First-principles data

| Crystal | Symmetry | Theory | Result |
|---|---|---|---|
| indium phosphate | C222_1 | r2SCAN meta-GGA | average Bader charge of In 2.06 e; average Bader charge of P 3.88 e; average Bader charge of O -1.49 e |
| C15H18ClNO | P2_1 | r²SCAN+rVV10 | EFG tensor eigenvalue Vzz for O -14.5 ×10²¹ V/m²; EFG asymmetry parameter η at the O site 0.29; size of the O NMR quadrupolar coupling CQ 9.00 MHz; highest nuclear quadrupole resonance frequency of oxygen 2.66 MHz; EFG tensor eigenvalue Vzz for N -8.54 ×10²¹ V/m²; EFG asymmetry parameter η at the N site 0.03 |
| Zn2TiF8 | C2/m | r2SCAN meta-GGA | elastic stiffness constant C44 26.5 GPa; elastic stiffness constant C55 16.1 GPa; elastic stiffness constant C66 19.6 GPa; elastic stiffness constant C15 -22.9 GPa; elastic stiffness constant C25 -3.1 GPa; elastic stiffness constant C35 -6.1 GPa |
| VPd5Au6 | Cmmm | r2SCAN meta-GGA | Pd–Au nearest-neighbor distance 2.78 Å; V–Pd nearest-neighbor distance 2.79 Å |
| ZrSb(PO4)3 | R3c | r2SCAN meta-GGA | ⟨V_Bader⟩(Zr) 10.0 Å^3; ⟨V_Bader⟩(Sb) 8.5 Å^3; ⟨V_Bader⟩(P) 2.7 Å^3; ⟨V_Bader⟩(O) 16.6 Å^3 |
| ScMo4 | I4/m | r2SCAN meta-GGA | unscreened Drude plasma frequency ħω_p 5.18 eV; smallest principal value of unscreened ħω_p 4.94 eV; lowest plasmon energy 10.94 eV; LSPR quality factor −ε′/ε″ (λ = 633 nm) 0.06; solar absorptivity of the opaque material 36 %; daylight transmittance of a 10 nm film 15 % |
| CrGeON | Pmc2_1 | r2SCAN meta-GGA | calculated band gap 0.9 eV |
| Sr3Pt7In2 | R-3m | r2SCAN meta-GGA | ε1 at 633 nm -5.5; Im(ε) at 633 nm 18 |
| Mg2Zr2Ti | I4/mmm | r2SCAN meta-GGA | elastic stiffness constant C11 148 GPa; elastic stiffness constant C12 24.1 GPa; elastic stiffness constant C13 40.1 GPa; elastic stiffness constant C33 105 GPa; elastic stiffness constant C44 54.1 GPa; elastic stiffness constant C66 17.4 GPa |
| MgWFe4 | F-43m | r²SCAN with spin–orbit coupling | orbital moment per W atom (M ∥ a) -0.003 μ_B; orbital moment per Fe atom (M ∥ a) 0.057 μ_B |
| Sr2Sc2Si2O | I4/mmm | r2SCAN meta-GGA | Sc–O nearest-neighbor distance 2.19 Å; Sr–O nearest-neighbor distance 2.77 Å; Sc–Si nearest-neighbor distance 2.90 Å |
| VCuZnAl | P4mm | r2SCAN meta-GGA | volume per atom 13 A^3/atom |
| Ca2MnPd3Ge4 | P-4m2 | r2SCAN meta-GGA | average Bader charge of Ca 1.43 e; average Bader charge of Mn 0.58 e; average Bader charge of Pd -0.83 e; average Bader charge of Ge -0.24 e |
| In5GaSn2 | Pbam | r2SCAN meta-GGA | imaginary part of the interband dielectric function at 3 eV 5.3; imaginary part of the interband dielectric function at 5 eV 1.1 |
| Sc4PTe2Se | P2/m | r2SCAN meta-GGA | mean interband ε″ (800–2500 nm) 12 |
| C7H8ClNO6 | P-1 | r²SCAN+rVV10 | ΔE(VB1–VB2) 0.00 eV |
| La2Mg3Sn4 | Cmce | r2SCAN meta-GGA | tin 5p occupation number per atom 3.3; tin 5p band centre (filled states only, Fermi level at zero) -2.01 eV |
| Sr11Ca | P4/mmm | r2SCAN meta-GGA | calculated band gap 0.0 eV |
| Ba3Mn2ScO9 | P-3m1 | r²SCAN+U | magnetic moment per atom 0.5 μB per atom |
| ZrAuGe | Pnma | r2SCAN meta-GGA | D(EF) with spin-orbit interaction 0.41 per eV per atom |
| Sc4Rh2Pt | R-3m | r2SCAN meta-GGA | scandium 3d occupation number per atom 1.8; scandium 3d band centre (filled states only, Fermi level at zero) -2.15 eV; rhodium 4d occupation number per atom 8.5; rhodium 4d band centre (filled states only, Fermi level at zero) -2.67 eV; platinum 5d occupation number per atom 9.0; platinum 5d band centre (filled states only, Fermi level at zero) -3.99 eV |
| Ta2Zn3Al3 | Pmmm | r2SCAN meta-GGA | calculated band gap 0.0 eV |
| RhZn7 | Fm-3m | r2SCAN meta-GGA | spectral position of the reflectivity minimum 450 nm; reflectance at the dip 56 % |
| VW4Mo3 | Immm | r2SCAN meta-GGA | small-sphere absorption in water over the 400–700 nm range 10 μm²/μm³; small-sphere absorption in water over the 700–1350 nm range 4.2 μm²/μm³ |